{"formula": "TaW2MoSi8", "sg": "C2/m, monoclinic", "case": "neutral Ta on the W site, 36 atoms/cell", "xc": "r2SCAN", "density of states within about 0.4 eV of the Fermi level [states/eV per atom]": 0.209}
{"formula": "Ti5Cu", "sg": "Cmmm, orthorhombic", "case": "Ni-on-Cu substitution, substituted fraction x = 1/6", "xc": "PBEsol", "density of states within about 0.4 eV of the Fermi level [states/eV per atom]": 1.468}
{"formula": "Mg8PdAu2", "sg": "Immm, orthorhombic", "xc": "r2SCAN", "density of states within about 0.4 eV of the Fermi level [states/eV per atom]": 0.317}
{"formula": "Hf2Pt8AlNi5", "sg": "C2/m, monoclinic", "case": "small pair separation", "xc": "r²SCAN+rVV10", "density of states within about 0.4 eV of the Fermi level [states/eV per atom]": 0.684, "spin polarisation near the Fermi level [%]": -38.15, "net spin moment of the cell [μB]": 7.887, "largest spin moment on one atom [μB]": 0.955}
{"formula": "ZrNbMo2Cr4C4", "sg": "I4mm, tetragonal", "xc": "HISS", "density of states within about 0.4 eV of the Fermi level [states/eV per atom]": 0.427}
{"formula": "Mn13Si3", "sg": "Pm-3m", "case": "neutral Si-on-Mn antisite (site 2 of 4), 32-atom cell", "xc": "r2SCAN", "remark": "doubtful", "density of states within about 0.4 eV of the Fermi level [states/eV per atom]": 0.587, "spin polarisation near the Fermi level [%]": 99.17, "net spin moment of the cell [μB]": 11, "largest spin moment on one atom [μB]": 3.093}
{"formula": "Ce2InGe2", "sg": "P4/mbm, tetragonal", "xc": "r2SCAN", "density of states within about 0.4 eV of the Fermi level [states/eV per atom]": 0.961, "spin polarisation near the Fermi level [%]": 49.90, "largest spin moment on one atom [μB]": 0.899}
{"formula": "HfTi2V2N5", "sg": "I4/mmm", "xc": "optPBE-vdW", "density of states within about 0.4 eV of the Fermi level [states/eV per atom]": 0.622}
{"formula": "HfTaSSe3", "sg": "P3m1, trigonal", "case": "neutral vacancy on the S sublattice, 24 atoms/cell", "xc": "r²SCAN+D3(BJ)", "density of states within about 0.4 eV of the Fermi level [states/eV per atom]": 0.279}
{"formula": "Ti3Bi", "sg": "Pm-3n, cubic", "case": "Mg-on-Bi substitution, substituted fraction x = 1/8", "xc": "r2SCAN", "density of states within about 0.4 eV of the Fermi level [states/eV per atom]": 1.444}
{"formula": "FeCoNi2B2", "sg": "Cm", "case": "Zn substituting for Co, 1 in 6", "xc": "r2SCAN", "density of states within about 0.4 eV of the Fermi level [states/eV per atom]": 0.613, "spin polarisation near the Fermi level [%]": -55.80, "net spin moment of the cell [μB]": 23.69, "largest spin moment on one atom [μB]": 2.537}
{"formula": "Ba2Au3CuAs4", "sg": "C222, orthorhombic", "case": "Sb-on-As substitution (site 3 of 3), substituted fraction x = 1/12", "xc": "r2SCAN", "density of states within about 0.4 eV of the Fermi level [states/eV per atom]": 0.353}
{"formula": "PtAg3", "sg": "Pm-3m, cubic", "case": "Ni-on-Pt substitution, substituted fraction x = 1/8", "xc": "HSE06", "density of states within about 0.4 eV of the Fermi level [states/eV per atom]": 0.259}
{"formula": "Ti2Mo6CN3", "sg": "C2", "case": "neutral Mo vacancy (next to 3 N), 36-atom cell", "xc": "r²SCAN+SOC", "density of states within about 0.4 eV of the Fermi level [states/eV per atom]": 0.491}
{"formula": "CsCl-type ruthenium aluminide", "case": "Bi-on-Ru substitution, substituted fraction x = 1/16", "xc": "optB88-vdW", "density of states within about 0.4 eV of the Fermi level [states/eV per atom]": 0.609}
{"formula": "Ba2YHfO6", "sg": "Fm-3m, cubic", "case": "neutral Y on the Ba site, 40 atoms/cell", "xc": "r2SCAN", "density of states within about 0.4 eV of the Fermi level [states/eV per atom]": 0.710}
{"formula": "uranium trisilicide", "sg": "Pm-3m, cubic", "xc": "PBEsol+U", "density of states within about 0.4 eV of the Fermi level [states/eV per atom]": 0.822}
{"formula": "Cu4Al3", "sg": "R-3, rhombohedral", "case": "neutral H at an interstitial site, 28 atoms/cell", "xc": "PBEsol", "density of states within about 0.4 eV of the Fermi level [states/eV per atom]": 0.223}
{"formula": "Hf2WCr3", "sg": "R-3m", "xc": "LDA", "density of states within about 0.4 eV of the Fermi level [states/eV per atom]": 0.718}
{"formula": "Cr2Co5NiS8", "sg": "I-4m2, tetragonal", "xc": "PBEsol", "density of states within about 0.4 eV of the Fermi level [states/eV per atom]": 0.928, "energy of mixing from CrNi3S4 and CrCo3S4 in the P-43m structure [meV/atom]": 2.647}
{"formula": "V12RuGe3", "sg": "Pmmm", "case": "neutral V-on-Ge antisite (site 1 of 2), 32-atom cell", "xc": "HSE06", "density of states within about 0.4 eV of the Fermi level [states/eV per atom]": 0.647}
{"formula": "CoNi3Al4", "sg": "Pmmm, orthorhombic", "case": "Sn-on-Al substitution (next to 4 Co and 4 Ni), substituted fraction x = 1/16", "xc": "AM05", "density of states within about 0.4 eV of the Fermi level [states/eV per atom]": 0.527, "spin polarisation near the Fermi level [%]": -0.20, "net spin moment of the cell [μB]": 0.244, "largest spin moment on one atom [μB]": 0.058}
{"formula": "GeSiC", "sg": "P1, triclinic", "case": "neutral Si on the Ge site (site 4 of 4), 48 atoms/cell", "xc": "r²SCAN+SOC", "density of states within about 0.4 eV of the Fermi level [states/eV per atom]": 0.138}
{"formula": "KLaTa2O6", "sg": "Fm-3m, cubic", "case": "Ca-on-K substitution, substituted fraction x = 1/4", "xc": "PBEsol", "density of states within about 0.4 eV of the Fermi level [states/eV per atom]": 0.308}